Task: estimate the DFT (PBEsol) result for Ti3Zr3Au2 [R32, No. 155].
Answer: wavenumber of the lowest-lying optical phonon at the Brillouin zone centre (negative if imaginary) 95.91 cm^-1, ρph(300 K) in the ab plane 41.99 μΩ-cm, phonon-limited electrical resistivity ρc at 300 K 41.88 μΩ-cm, electron-phonon coupling strength λ 0.434 and electronic MFP λe (T = 300 K) 3.723 nm